ScGeSbTe4 (space group Cccm) by revPBE -> ΔEf -0.38 eV per atom
VBr2 (space group P-3m1) by PBE+D3(BJ) (remark: not the ground state) -> total magnetic moment per atom 1.00 Bohr magnetons per atom
TaW (space group Cmme), (100) biaxial strain, ε = -0.5% by r2SCAN -> volume per atom 16.8 A^3/atom
Fe6Co5Ni (space group Cmmm), (001) biaxial strain, ε = -0.5% by PBEsol -> volume per atom 11.0 A^3/atom
PbHfMoO6 (space group F-43m) by PBE -> ΔEf -2.27 eV per atom
ZrGe3O8 (space group C2/m), 6 GPa by LDA -> directionally averaged hole effective mass (harmonic mean) 1.461 m_0
GeSiN2O (space group Cm), -0.8% biaxial strain in the (100) plane by PET-MAD-S 1.6+D3(BJ) (machine-learned potential) -> elastic strain energy 1.456 meV per atom, average in-plane stress (tensile positive) -2.285 GPa
K2Sn2Se5 (space group C2/c), 4.5 GPa by r2SCAN -> unit-cell parameter a 11.15 Å, lattice constant b 7.631 Å, c 11.80 Å, volumetric mass density 4.932 g/cm³, average nearest-neighbor distance ⟨dNN⟩ 2.678 Å, shortest K–neighbor distance in the first coordination shell 3.138 Å